Simulation summary

formula & space group & method & result \\
\hline
orthorhombic Bi₂ScIrO₈ & Cmmm & r2SCAN & zz component of the Ir electric-field-gradient tensor in its principal axis system 15.8 ×10²¹ V/m²; η of the EFG at Ir 0.54; magnitude of the Ir quadrupole coupling constant 311 MHz; highest-frequency Ir NQR line 163 MHz \\
orthorhombic ordered Mg₀.₇₅Hg₀.₂₅O & Pmn2₁ & r2SCAN & zz component of the Hg electric-field-gradient tensor in its principal axis system 5.18 ×10²¹ V/m²; η of the EFG at Hg 0.21; magnitude of the Hg quadrupole coupling constant 48.5 MHz; highest-frequency Hg NQR line 24.4 MHz \\
orthorhombic Rh₃PtSn₂ & Pmc2₁ & r2SCAN & zz component of the Pt electric-field-gradient tensor in its principal axis system -10.8 ×10²¹ V/m²; η of the EFG at Pt 0.02 \\
tetragonal Cs₂MnAuBr₆ & I4/mmm & r²SCAN+U+rVV10 & zz component of the Au electric-field-gradient tensor in its principal axis system 2.93 ×10²¹ V/m²; η of the EFG at Au 0.00; magnitude of the Au quadrupole coupling constant 38.7 MHz; highest-frequency Au NQR line 19.4 MHz \\
orthorhombic BaPt₂Si₂ & Fddd & r2SCAN & zz component of the Pt electric-field-gradient tensor in its principal axis system 6.86 ×10²¹ V/m²; η of the EFG at Pt 0.84 \\
monoclinic Ba₆AuAs₂P & P2₁/c & r²SCAN+rVV10 & zz component of the Au electric-field-gradient tensor in its principal axis system -59.6 ×10²¹ V/m²; η of the EFG at Au 0.08; magnitude of the Au quadrupole coupling constant 788 MHz; highest-frequency Au NQR line 395 MHz \\
cubic Ba₃Ir₄Ge₄ & I4̄3m & r2SCAN & zz component of the Ir electric-field-gradient tensor in its principal axis system -2.66 ×10²¹ V/m²; η of the EFG at Ir 0.00 \\
rhombohedral BaIrCuZn & R3m & r2SCAN & zz component of the Ir electric-field-gradient tensor in its principal axis system 24.8 ×10²¹ V/m²; η of the EFG at Ir 0.00 \\
6H-perovskite Ba₃InIr₂O₉ & - & r2SCAN & zz component of the Ir electric-field-gradient tensor in its principal axis system 32.2 ×10²¹ V/m²; η of the EFG at Ir 0.00 \\
monoclinic RbCu₂AuS₂ & C2/m & r²SCAN+rVV10 & zz component of the Au electric-field-gradient tensor in its principal axis system -44.2 ×10²¹ V/m²; η of the EFG at Au 0.07; magnitude of the Au quadrupole coupling constant 585 MHz; highest-frequency Au NQR line 293 MHz \\
PdPtTe3 & R-3m & r²SCAN+rVV10 & zz component of the Pd electric-field-gradient tensor in its principal axis system 0.28 ×10²¹ V/m²; magnitude of the Pd quadrupole coupling constant 4.54 MHz; highest-frequency Pd NQR line 1.36 MHz; zz component of the Pt electric-field-gradient tensor in its principal axis system 7.37 ×10²¹ V/m²; η of the EFG at Pt 0.00 \\
triclinic HgB₄O₆F₂ & P1̄ & r2SCAN & zz component of the Hg electric-field-gradient tensor in its principal axis system -34.9 ×10²¹ V/m²; η of the EFG at Hg 0.42; magnitude of the Hg quadrupole coupling constant 327 MHz; highest-frequency Hg NQR line 168 MHz \\